Computed values

According to DFT-PBEsol, Ru substituting for Co in MoCoSi in F-43m (25% Ru) (remark: doubtful) has a D(E) averaged from about 0.4 eV below to about 0.4 eV above E_F of 0.807 states/eV per atom.

According to DFT-PBEsol, a neutral Nb-on-Ti antisite (site 1 of 2) in Ti2NbTa2C5 in Cm (30-atom cell) has a D(E) averaged from about 0.4 eV below to about 0.4 eV above E_F of 0.313 states/eV per atom.

According to revTPSS, a neutral Mo vacancy (site 2 of 2) in MoAs in P63/mmc (32-atom cell) has a D(E) averaged from about 0.4 eV below to about 0.4 eV above E_F of 0.486 states/eV per atom.

At the DFT (LDA) level, a neutral S vacancy (site 2 of 4) in TaMoS4 in P-3m1 (36-atom cell) (remark: doubtful) shows a D(E) averaged from about 0.4 eV below to about 0.4 eV above E_F of 0.296 states/eV per atom.